## AlCdInO<sub>4</sub> [No. 160]
PBE+D3 results
calculated minimum direct band gap: 1.032 eV